Calculated properties

* BaSr2Tl3Sn3H3 (R3): revM11 (remark: doubtful) theoretical minimum vertical band gap 3.465 eV